orthorhombic Sr2GeTe4 [Ama2, No. 40], P(Te) (site 3 of 3), 1 in 16 by hybrid DFT (HSE06) => substitution energy 2.26 eV